r²SCAN run on amorphous InGaZnO4 (a-InGaZnO4), Ga atom (bonded to 4 O; 3.55 Å from the defect) at interstitial H (charge -1; as H on metal; nearest metals Zn at 1.7 Å, In at 1.9 Å, Zn at 2.4 Å, In at 3.1 Å and Ga at 3.5 Å) (remark: not checked against measurements; a learned potential made the glass; usually not the lowest form at this charge; without the cell's charged background, about 0.2 eV higher per unit of positive charge; with the core hole its sign may differ) finished: initial-state gallium 1s core-electron binding energy minus its mean value in the film without defects = 0.02 eV, Ga 1s binding energy shift in the initial-state approximation, relative to the same atom without the defect = -0.15 eV